Calculated properties

VASP (PBEsol, Makov-Payne) gives isolated tin in 5-nm-thick HfO2 atop 4-nm-thick SiO2 a binding energy of 0.000 eV, a memory window width of 3.50 V, a common logarithm of the retention lifetime in seconds of 7.84 and a base-10 logarithm of the erase time t_erase in s of -3.66.